Compound; Symmetry; System; Theory; Result; experiment
Sb2Se3Sn3; Pm-3m; (310)-oriented surface; r²SCAN+rVV10; surface energy 0.41 J/m2; -
AsCaK8O24ReSrW4; P1; -; r2SCAN; "density 4.01 g/cm³; energy above competing phases 34 meV/atom; cohesive energy 5.38 eV/atom"; -
FMnO4S; C2/c; -; r²SCAN+U; calculated band gap 1.17 eV; -
Mo2Si; I4/mcm; -; r2SCAN; formation energy -0.32 eV/atom; -
BaBi2CdIn; R-3m; -; r²SCAN+rVV10; volume 35.7 Å³/atom; -
BaNi9; P-3; -; r2SCAN; "shear modulus 23 GPa; Young's modulus 61 GPa"; -
MnPRb; I4/mmm; -; r²SCAN+rVV10; volume 32.1 Å³/atom; -
MoAl4C3; R-3m; -; PET-MAD, harmonic, on a structure that the potential relaxed and DFT didn't; "lowest optical phonon at Γ (negative if imaginary) by a learned potential 59 cm⁻¹; highest phonon at Γ without the LO shift by a learned potential 860 cm⁻¹; lowest phonon among the waves that double the cell (negative if imaginary) by a learned potential 33 cm⁻¹; most imaginary phonon (negative, or 0 if there is none) by a learned potential 0 cm⁻¹; top of the phonon spectrum by a learned potential 860 cm⁻¹; mean phonon frequency by a learned potential 419 cm⁻¹"; -
Al5BiP4; Pmm2; -; r²SCAN+rVV10; "density 3.60 g/cm³; energy above competing phases 44 meV/atom; cohesive energy 4.08 eV/atom; states at Fermi level 0.10 per eV per atom"; -
Fe6Mn2Zr; I41/amd; (211)-oriented surface; r2SCAN; surface energy 2.10 J/m2; -
Co4Fe3Si; P4/mbm; -; r2SCAN; formation energy -0.28 eV/atom; -
Rh2Ti3; P4/mmm; -; the RPA on a reaction (on r²SCAN's orbitals); energy given off on taking up H2 by the RPA 1.27 eV per molecule; -
F6NaSb; Fm-3m; -; r2SCAN; formation energy -2.72 eV/atom; formation enthalpy = -2060 kJ/mol (298 K)
HfOS; P213; (111)-oriented surface; r2SCAN; surface energy 0.90 J/m2; -
calcium ferrite-type Al2MgO4; -; -; r2SCAN; bulk modulus 216 GPa; bulk modulus = 213 GPa (calcium ferrite type, pressure derivative fixed to 4)
B2CoFNO6; R3; -; r²SCAN+U+rVV10; "shear modulus 24 GPa; Young's modulus 61 GPa"; -